Computed values

Compound, Space group, Case, Theory, Calculated widest gap near the Fermi level [eV], Calculated gap between filled and empty levels [eV], experiment
Zr3Si3N8, R3, "neutral N vacancy (next to 3 Si), 28-atom cell", PBEsol, 1.131, 0.000, -
SnSi4C5, Cm, -, r2SCAN, 1.341, 1.341, -
ZrO2, Ccce, under -3.6% of biaxial strain in the (110) plane, PBEsol, 3.919, 3.919, unstrained ZrO2 (phase not stated): band gap = 5.8 eV
InGa2N3, P3m1, "neutral Ga-on-In antisite (site 1 of 2), 36-atom cell", PBEsol, 0.603, 0.603, -